At the r2SCAN level, KAgCl2 (space group P4/mmm) (remark: doubtful: it includes the strain energy of another functional's geometry) shows an energy of mixing from AgCl and KCl in the Fm-3m structure of 78.40 meV/atom.
At the PBE+D4 level, Ag1 Cl4 K3 (space group Pm-3m) (remark: doubtful: the cell and its end members may not have kept one structure) shows an energy of mixing from AgCl and KCl in the Fm-3m structure of 62.38 meV/atom.